Simulation summary

SnNi4Y (No. 65) by r²SCAN+rVV10 -> DOS within ~0.4 eV of EF 0.756 states/eV per atom
In4Mn (No. 229) by r2SCAN -> DOS within ~0.4 eV of EF 0.419 states/eV per atom, maximum zone-centre vibrational frequency of the computational cell 249.4 cm^-1, largest single-site spin moment (m_max) 3.278 μ_B
Sn3PdSr (No. 42) by optB88-vdW -> DOS within ~0.4 eV of EF 0.381 states/eV per atom
CdMgSn (P4/nmm) by TASK -> DOS within ~0.4 eV of EF 0.329 states/eV per atom
Rh3CoAs4 (No. 6) by optB88-vdW -> DOS within ~0.4 eV of EF 0.566 states/eV per atom, RhAs–CoAs mixing energy (Pnma endmembers as reference) 18.97 meV atom⁻¹
SnAlCaGe2 (No. 8) by HSE06 -> DOS within ~0.4 eV of EF 0.200 states/eV per atom
BiSn3In2Au4Sb2 (No. 121) by r²SCAN+SOC -> DOS within ~0.4 eV of EF 0.405 states/eV per atom
Rh6Os3NbTa2 (No. 12) by vdW-DF -> DOS within ~0.4 eV of EF 0.711 states/eV per atom